Computed values

Within PBE+D3(BJ), Al3B5P8 [Pm, No. 6] is found to have an E_form of -0.04 eV per atom.
Pb3Ga8 [Immm, No. 71] was studied in GGA-PBEsol, where its E_form equals 0.04 eV per atom.
Within PET-OMAD-S (machine-learned potential), Sn4PbGeS6 [C2/m, No. 12] is found to have an E_form of -0.44 eV per atom.
Within PET-OMAD-S (machine-learned potential), zinc-blende TiC [F-43m, No. 216] is found to have an E_form of -0.12 eV per atom. In experiments on TiC (Fm-3m), the formation enthalpy is -183.7 kJ/mol, or -0.952 eV/atom (298 K, composition close to stoichiometric).